First-principles data

[Ta(H2P2O7)(OH)3(H2O)] species in an aqueous medium, distorted octahedral, singlet, ligand bound by 2 phosphoryl O, protonated at phosphoryl O ×2; ligand, in any protonation state: pyrophosphate by B3LYP-D4/C-PCM with no outer waters => shortest bond length from Ta to the ligand's phosphoryl O 2.066 Å, longest bond length from Ta to the ligand's phosphoryl O 2.071 Å, d_min(Ta–OH) 1.900 Å, maximum Ta–OH bond distance 1.908 Å, Ta–O distance to the aqua ligand 2.244 Å
aqueous [Ta(H2PO4)2(OH)3(H2O)], octahedral, singlet, ligand bound by 2 phosphoryl O, protonated at phosphoryl O ×4; ligand, in any protonation state: phosphate by B3LYP-D4/C-PCM with no outer waters => shortest bond length from Ta to the ligand's phosphoryl O 2.033 Å, longest bond length from Ta to the ligand's phosphoryl O 2.055 Å, d_min(Ta–OH) 1.894 Å, maximum Ta–OH bond distance 1.918 Å, Ta–O distance to the aqua ligand 2.309 Å